First-principles data

[r2SCAN ΔSCF] sphalerite (SZn), tin substituting for zinc, charge +2, atom: Zn with 4 S at 2.30 to 2.44 Å, 3.9 Å from the defect (remark: such values missed their lab check, which had only other elements): change in zinc 2p binding energy from its perfect-crystal value = 0.85 eV, Zn 2p BE shift due to initial-state effects, relative to the perfect lattice = 0.87 eV, final-state term of the Zn 2p CLS (referenced to the defect-free bulk) = -0.02 eV
[r2SCAN ΔSCF] amorphous In-Ga-Zn oxide (In:Ga:Zn = 1:1:2), nearest metal to an H on metal at an O vacancy holding one H (charge -1; with two electrons trapped on metals) (remark: not checked against measurements; a learned potential made the glass; without the cell's charged background, about 0.2 eV higher per unit of positive charge; some sites may ionize in a larger cell; some sites include a lasting rearrangement of the glass; most sites are probably less stable than at charge +1): ΔEB(Zn 2p) relative to the Zn average in the defect-free film (mean of 18 sites where the atom is Zn) = 0.13 eV, minimum Zn 2p core-level binding-energy shift over 18 Zn sites (relative to the Zn mean in the defect-free film) = -0.50 eV, Zn 2p chemical shift with respect to the average Zn 2p binding energy in the defect-free film, highest of 18 sites where that atom is zinc = 0.59 eV
[HSE06 ΔSCF on r2SCAN geometries] amorphous oxide with a metal composition of In:Ga:Zn = 2:3:1, Zn atom (neighbours O at 2.05, 2.10, 2.12 and 2.14 Å; H at 1.74 Å; nearest metal Ga at 2.87 Å; 1.74 Å from the defect) at interstitial H (charge -1; as H on metal; nearest metals Zn at 1.7 Å, Zn at 2.0 Å, In at 2.4 Å, In at 2.8 Å and Ga at 3.6 Å) (remark: not checked against measurements; a learned potential made the glass; usually not the lowest form at this charge; includes a lasting rearrangement of the glass; without the cell's charged background, about 0.2 eV higher per unit of positive charge): XPS chemical shift ΔEb of the Zn 2p level relative to its mean in the defect-free film = -0.18 eV
[r2SCAN ΔSCF] amorphous Ga-Zn oxide (Ga:Zn = 1:5), Zn atom (with a share of the trapped electrons; neighbours O at 1.87 and 2.02 Å; nearest metal Zn at 2.44 Å; 3.09 Å from the defect) at interstitial H (charge -1; as a hydroxyl; nearest metals Zn at 2.4 Å, Zn at 2.5 Å, Zn at 2.5 Å, Zn at 2.8 Å and Zn at 3.1 Å) (remark: not checked against measurements; a learned potential made the glass; it may ionize in a larger cell; metals trap two of the electrons, and in HSE06 such forms are almost never as stable as charge +1; without the cell's charged background, about 0.2 eV higher per unit of positive charge): XPS chemical shift ΔEb of the Zn 2p level relative to its mean in the defect-free film = -0.45 eV
[r2SCAN ΔSCF] non-crystalline In-Zn oxide of metal composition In:Zn = 1:2, Zn atom (neighbours O at 1.92, 1.92 and 1.94 Å; nearest metal Zn at 2.86 Å; 2.52 Å from the defect) at an O vacancy (charge +2; the missing O was bonded to 1 In and 3 Zn; nearest metals Zn at 2.0 Å, Zn at 2.1 Å, Zn at 2.5 Å, In at 2.8 Å and In at 2.9 Å) (remark: not checked against measurements; a learned potential made the glass; includes a lasting rearrangement of the glass; without the cell's charged background, about 0.2 eV higher per unit of positive charge): XPS chemical shift ΔEb of the Zn 2p level relative to its mean in the defect-free film = 0.82 eV
[LAK ΔSCF on r2SCAN geometries] non-crystalline Ga-Zn oxide of metal composition Ga:Zn = 1:2, Zn atom (neighbours O at 1.90, 1.95 and 2.02 Å; H at 1.66 Å; nearest metal Zn at 2.81 Å; 1.66 Å from the defect) at an O vacancy holding one H (charge +1; as H on metal; the missing O was bonded to 4 Zn; nearest metals Zn at 1.7 Å, Zn at 2.0 Å, Zn at 2.2 Å, Zn at 2.7 Å and Zn at 3.2 Å) (remark: not checked against measurements; a learned potential made the glass; without the cell's charged background, about 0.2 eV higher per unit of positive charge): XPS chemical shift ΔEb of the Zn 2p level relative to its mean in the defect-free film = 0.32 eV
[PBEsol ΔSCF on r2SCAN geometries] CuAu-type In0.5Ga0.5As, sulfur substituting for arsenic complexed with zinc substituting for gallium, In and Ga in alternate (001) planes (the real alloy is mostly random), charge 0, atom: Zn with 3 As at 2.45 to 2.46 Å and 1 S at 2.58 Å, part of the defect (remark: such values missed their lab check, which had only other elements; one k-point can split like atoms by about 0.3 eV): Zn 2p XPS chemical shift vs. Zn on the Ga site (q = -1) = 0.43 eV
[PBEsol ΔSCF on HSE06 geometries] a-SiO2/a-InGaZnO4 stack (model 2), Zn atom (bonded to 4 O at 1.90 to 2.09 Å; 3.2 Å from the defect's centre; 1.8 Å into the amorphous InGaZnO4 from the interface) at an O vacancy with added F (charge +1; 4.0 Å into the amorphous InGaZnO4 from the interface) in a stack (remark: atoms' shifts narrowly missed their lab check; one small model of the interface; includes a wider rearrangement of the stack; atoms move off their sites): EB − ⟨EB⟩ for Zn 2p (average taken inside the amorphous InGaZnO4 without the defect) = 0.43 eV, initial-state Zn 2p CLS vs. the mean line of the defect-free a-InGaZnO4 interior = 0.27 eV, Zn 2p binding energy shift arising from final-state effects, relative to the average line inside the amorphous InGaZnO4 in the absence of the defect = 0.16 eV
[HSE06 ΔSCF on r2SCAN geometries] amorphous oxide with a metal composition of In:Ga:Zn = 2:1:3, Zn atom (neighbours O at 1.96, 1.98, 2.14 and 2.37 Å; H at 1.61 Å; nearest metal Ga at 2.65 Å; 1.61 Å from the defect) at an O vacancy holding one H (charge -1; as H on metal; the missing O was bonded to 2 In, 1 Ga and 1 Zn; nearest metals In at 1.8 Å, In at 2.2 Å, Ga at 2.4 Å, Zn at 2.8 Å and Zn at 3.4 Å) (remark: not checked against measurements; a learned potential made the glass; it may ionize in a larger cell; metals trap two of the electrons, and in HSE06 such forms are almost never as stable as charge +1; includes a lasting rearrangement of the glass; without the cell's charged background, about 0.2 eV higher per unit of positive charge): XPS chemical shift ΔEb of the Zn 2p level relative to its mean in the defect-free film = 0.07 eV
[r2SCAN ΔSCF] amorphous oxide with a metal composition of In:Ga:Zn = 1:3:6, Zn atom (neighbours O at 1.92, 2.09 and 2.15 Å; H at 1.62 Å; nearest metal Ga at 2.85 Å; 1.62 Å from the defect) at an O vacancy holding one H (charge -1; as H on metal; the missing O was bonded to 3 In and 1 Zn; nearest metals In at 2.1 Å, Zn at 2.3 Å, In at 2.4 Å, In at 2.4 Å and In at 3.1 Å) (remark: not checked against measurements; a learned potential made the glass; it may ionize in a larger cell; metals trap two of the electrons, and in HSE06 such forms are almost never as stable as charge +1; without the cell's charged background, about 0.2 eV higher per unit of positive charge): XPS chemical shift ΔEb of the Zn 2p level relative to its mean in the defect-free film = 0.34 eV
[LAK ΔSCF on r2SCAN geometries] amorphous oxide with a metal composition of In:Ga:Zn = 5:1:6, Zn atom (with a share of the trapped electrons; neighbours O at 1.99, 2.06 and 2.17 Å; nearest metal Zn at 2.43 Å; 1.6 Å from the defect) at an O vacancy with one H 2.4 Å away (charge -1; as H on metal; the missing O was bonded to 1 In and 2 Zn; the metals nearest to the vacant site are Zn at 1.5 Å, Zn at 1.6 Å, In at 2.4 Å, Zn at 2.8 Å and Zn at 2.9 Å) (remark: not checked against measurements; a learned potential made the glass; it may ionize in a larger cell; metals trap two of the electrons, and in HSE06 such forms are almost never as stable as charge +1; without the cell's charged background, about 0.2 eV higher per unit of positive charge): XPS chemical shift ΔEb of the Zn 2p level relative to its mean in the defect-free film = -0.17 eV
[r2SCAN ΔSCF] amorphous Ga-Zn oxide (Ga:Zn = 1:1), Zn atom (with a share of the trapped electrons; neighbours O at 1.96, 2.10 and 2.13 Å; nearest metal Ga at 2.59 Å; 1.66 Å from the defect) at an O vacancy (charge 0; the missing O was bonded to 2 Ga and 1 Zn; nearest metals Ga at 1.6 Å, Zn at 1.7 Å, Ga at 2.8 Å, Zn at 3.0 Å and Ga at 3.2 Å) (remark: not checked against measurements; a learned potential made the glass): XPS chemical shift ΔEb of the Zn 2p level relative to its mean in the defect-free film = 0.05 eV
[LAK ΔSCF on r2SCAN geometries] non-crystalline In-Zn oxide of metal composition In:Zn = 1:5, Zn atom (neighbours O at 1.93, 1.98, 2.02 and 2.40 Å; nearest metal Zn at 2.98 Å; 2.41 Å from the defect) at interstitial H (charge +1; as a hydroxyl; nearest metals Zn at 2.3 Å, Zn at 2.4 Å, Zn at 2.5 Å, Zn at 2.6 Å and Zn at 3.1 Å) (remark: not checked against measurements; a learned potential made the glass; without the cell's charged background, about 0.2 eV higher per unit of positive charge): XPS chemical shift ΔEb of the Zn 2p level relative to its mean in the defect-free film = 0.84 eV
[LAK ΔSCF on r2SCAN geometries] amorphous oxide with a metal composition of In:Ga:Zn = 1:1:4, Zn atom (with a share of the trapped electrons; neighbours O at 2.00, 2.07, 2.14 and 2.25 Å; nearest metal In at 2.65 Å; 2.74 Å from the defect) at interstitial H (charge -1; as a hydroxyl; nearest metals Ga at 2.4 Å, Ga at 2.6 Å, Ga at 2.6 Å, Zn at 2.7 Å and Zn at 2.8 Å) (remark: not checked against measurements; a learned potential made the glass; it may ionize in a larger cell; metals trap two of the electrons, and in HSE06 such forms are almost never as stable as charge +1; includes a lasting rearrangement of the glass; without the cell's charged background, about 0.2 eV higher per unit of positive charge): XPS chemical shift ΔEb of the Zn 2p level relative to its mean in the defect-free film = 0.11 eV